Calculated properties

An isolated sheet of ordered WS1.5Se0.5 in Cm, No. 8 (1-layer) was studied in DFT (PBEsol) (remark: doubtful), where its electron affinity equals 3.78 eV.